DFT results

With PBEsol, we obtain for RbPrS2 in R-3m (+0.75% biaxial strain in the (0001) plane) (remark: doubtful: the cell may not be fully relaxed) an energy relative to the unstrained cell of 0.974 meV/atom and a mean in-plane stress, positive in tension of 0.724 GPa.

Calculations on monoclinic CsKGe2H6 in Pm with PET-OMat-S (machine-learned potential) yield a bulk modulus of 10 GPa.